{"compound": "BAl4Sb5", "space_group": "Cm", "method": "r2SCAN", "average B-site bond length (4 nearest neighbors) [Å]": 2.383}
{"compound": "B₂Al₂PAs₃", "space_group": "#8", "method": "r2SCAN", "average B-site bond length (4 nearest neighbors) [Å]": 2.166}
{"compound": "Ga₃B₂As₄Sb", "space_group": "#8", "method": "r2SCAN", "average B-site bond length (4 nearest neighbors) [Å]": 2.216}